Computed values

With WC, we obtain for cubic HfSc<sub>3</sub>N<sub>4</sub> (hafnium scandium nitride) in Pm-3m, No. 221 (remark: doubtful: it includes the strain energy of another functional's geometry) an alloy formation enthalpy from the Fm-3m parent compounds HfN and ScN of -76.07 meV atom⁻¹.